DFT results

According to GW (G0W0 from r2SCAN), RhPO4 in Imma has a calculated E$_g$ (direct) of 3.18 eV, a Z$_{VBM}$ of 0.72, a QP weight at the CBM of 0.73, a calculated SOC-corrected band gap of 3.14 eV and a calculated smallest direct gap including spin–orbit coupling (SOC) of 3.18 eV.